Computed values

defect chalcopyrite ZnGa2Se4 / DFT (r2SCAN) / effective mass of electrons: 0.17 m₀
Zn4S2SeTe [Pmm2], (010) in-plane biaxial strain of -3% / DFT-PBEsol / volume: 21.3 Å³/atom